Computed values

OSG (SiCOH) with one methyl group per three Si atoms (modeled as Si₃₀C₁₀O₅₅H₃₀), reaction Si-CH3 + H2S → Si-SH + CH4 of one molecule with one Si-CH3 bond, transition state for one representative 1.84 Å Si–C bond, attacked Si coordinated by 3 O and 1 C, leaving C by 3 H and 1 Si at 107°, 113° and 114° to that bond
functional: r2SCAN+rVV10
remark: the glass is a bond-switching model
imaginary wavenumber with the rest of the glass held still: 517 cm-1
distance from the attacked Si to the leaving C: 2.10 Å
distance from the attacked Si to the molecule's S: 2.48 Å
distance from the molecule's S to the transferred H: 1.84 Å
distance from the leaving C to the transferred H: 1.24 Å

amorphous SiO_x network with stoichiometry x = 1.5 (represented by Si₄₄O₆₆), reaction Si-O + HCl → Si-Cl + H-O of one molecule with one Si-O bond, in the activated complex for reaction at Si in 4-fold O coordination, cleaving a typical 1.63 Å bond to O that links 2 Si at an angle of 156°
functional: r2SCAN+rVV10
remark: the glass is a bond-switching model
imaginary wavenumber with the rest of the glass held still: 97 cm-1
distance from the attacked Si to the leaving O: 1.95 Å
distance from the attacked Si to the molecule's Cl: 2.40 Å
distance from the molecule's Cl to the transferred H: 1.99 Å
distance from the leaving O to the transferred H: 1.00 Å

borophosphosilicate glass with three B and two P to 14 Si (modelled as Si28B6P4O75), reaction Si-O + H2S → Si-SH + H-O of one molecule with one Si-O bond, at one 1.61 Å bond picked as typical, with the attacked Si bonded to 4 O, and the leaving O to 2 Si at an angle of 150° to the bond, at the transition state
functional: r2SCAN+rVV10
remark: the glass is a bond-switching model
imaginary wavenumber with the rest of the glass held still: 200 cm-1
distance from the attacked Si to the leaving O: 1.85 Å
distance from the attacked Si to the molecule's S: 2.37 Å
distance from the molecule's S to the transferred H: 1.79 Å
distance from the leaving O to the transferred H: 1.09 Å

a-C:H network whose H atomic fraction is 36% (represented by C₉₆H₅₄), reaction C=C + HCl → C(Cl)-CH of one molecule with one C=C bond, at one 1.32 Å bond picked as typical, with the attacked C bonded to 3 C, and the double bond's other C to 1 H and 2 C at angles of 117° and 122° to the bond, at the transition state
functional: r2SCAN+rVV10
remark: the glass is a bond-switching model
imaginary wavenumber with the rest of the glass held still: 781 cm-1
distance from the attacked C to the double bond's other C: 1.37 Å
distance from the attacked C to the molecule's Cl: 2.76 Å
distance from the molecule's Cl to the transferred H: 2.25 Å
distance from the double bond's other C to the transferred H: 1.35 Å

borosilicate glass with four B to 15 Si (modelled as Si30B8O72), reaction Si-O + H2 → Si-H + H-O of one molecule with one Si-O bond, at one 1.62 Å bond picked as typical, with the attacked Si bonded to 4 O, and the leaving O to 2 Si at an angle of 136° to the bond, at the transition state
functional: r2SCAN+rVV10
remark: the glass is a bond-switching model
imaginary wavenumber with the rest of the glass held still: 915 cm-1
distance from the attacked Si to the leaving O: 1.81 Å
distance from the attacked Si to the molecule's attacking H: 1.65 Å
distance from the molecule's attacking H to the transferred H: 1.23 Å
distance from the leaving O to the transferred H: 1.08 Å

MgSiO₃ (amorphous), reaction Mg-O + NH3 → Mg-NH2 + H-O of one molecule with one Mg-O bond, at one 1.97 Å bond picked for a low transition state, with the attacked Mg bonded to 4 O, and the leaving O to 1 Si and 2 Mg at angles of 91° and 141° to the bond, at the transition state
functional: r2SCAN+rVV10
remark: a learned potential made the glass; other bonds change too; the attacked bond doesn't fully break
imaginary wavenumber with the rest of the glass held still: 263 cm-1
distance from the attacked Mg to the leaving O: 2.11 Å
distance from the attacked Mg to the molecule's N: 2.01 Å
distance from the molecule's N to the transferred H: 2.51 Å
distance from the leaving O to the transferred H: 0.98 Å